SevenNet-l3i5+D3(BJ) (machine-learned potential) predicts that O4 Pt1 Zr1 in I4_1md, tetragonal has a polycrystalline shear modulus in the Voigt-Reuss-Hill approximation of 55.23 GPa, a VRH-averaged elastic modulus E of 152.7 GPa, a C11 of 404.1 GPa, a C12 of 27.45 GPa, a C13 of 192.8 GPa and a C33 of 345.4 GPa.

MACE-MPA-0 (machine-learned potential) gives Al1 Ca2 Ga1 O10 Ta2 in C2, monoclinic (remark: doubtful: the cell is unstable against strain in DFT) a polycrystalline shear modulus in the Voigt-Reuss-Hill approximation of 44.62 GPa, a VRH-averaged elastic modulus E of 116.5 GPa, a polycrystalline Poisson's ratio ν (Hill average) of 0.305, an isotropic aggregate V_P of 5.403 km s⁻¹, a transverse acoustic velocity v_T in polycrystalline form of 2.860 km s⁻¹ and a Debye temperature (elastic) of 401.8 K.

DFT-PBEsol gives As1 Ca4 Mg2 Sb3 in Cm, monoclinic a polycrystalline shear modulus in the Voigt-Reuss-Hill approximation of 22.79 GPa, a VRH-averaged elastic modulus E of 57.11 GPa, a polycrystalline Poisson's ratio ν (Hill average) of 0.253, an isotropic aggregate V_P of 4.250 km s⁻¹ and a transverse acoustic velocity v_T in polycrystalline form of 2.444 km s⁻¹.

rVV10 gives Bi1 Cl2 Sc1 Se2 in Cm, monoclinic a polycrystalline shear modulus in the Voigt-Reuss-Hill approximation of 13.57 GPa, a VRH-averaged elastic modulus E of 34.54 GPa, a highest phonon frequency at q = 0 for the cell used in the calculation of 284.5 cm^-1, a mixing enthalpy with respect to P63mc BiSeCl and P63mc ScSeCl of -15.37 meV atom⁻¹, a polycrystalline Poisson's ratio ν (Hill average) of 0.273 and a harmonic mean of the directional hole effective masses of 2.215 m_0.

PET-OMat-S (machine-learned potential) predicts that Al2 C1 S1 in P-4m2, tetragonal has a polycrystalline shear modulus in the Voigt-Reuss-Hill approximation of 67.49 GPa, a VRH-averaged elastic modulus E of 168.6 GPa, a C11 of 240.4 GPa, a C12 of 20.59 GPa, a C13 of 75.00 GPa and a C33 of 184.3 GPa.

rVV10 gives Br6 Hf1 V1 in P-31m, trigonal a polycrystalline shear modulus in the Voigt-Reuss-Hill approximation of 8.18 GPa, a VRH-averaged elastic modulus E of 21.09 GPa, a C11 of 27.39 GPa, a C12 of 7.84 GPa, a C13 of 5.98 GPa and a C33 of 64.05 GPa.

PET-OMat-S (machine-learned potential) gives Ag5 Co1 in Cmmm, orthorhombic (remark: not the ground state) a polycrystalline shear modulus in the Voigt-Reuss-Hill approximation of 24.82 GPa, a VRH-averaged elastic modulus E of 68.70 GPa, a polycrystalline Poisson's ratio ν (Hill average) of 0.384, an isotropic aggregate V_P of 3.659 km s⁻¹, a transverse acoustic velocity v_T in polycrystalline form of 1.588 km s⁻¹ and a Debye temperature (elastic) of 208.4 K.

PET-OMAD-S+D3(BJ) (machine-learned potential) gives Bi1 S4 Sb3 Te2 in Cm, monoclinic a polycrystalline shear modulus in the Voigt-Reuss-Hill approximation of 21.93 GPa, a VRH-averaged elastic modulus E of 56.88 GPa, a highest phonon frequency at q = 0 for the cell used in the calculation of 245.8 cm^-1 and a polycrystalline Poisson's ratio ν (Hill average) of 0.297.